ordered In0.5Al0.5P [P-4m2, tetragonal], hydrogen-on-phosphorus substitution (HP), atoms exchanged with reservoirs of the pure elements; r2SCAN with HSE06 band edges (remark: not checked against measurements); E_form (EF at midgap) 2.97 eV; most stable charge state with the Fermi level at midgap 0.00 e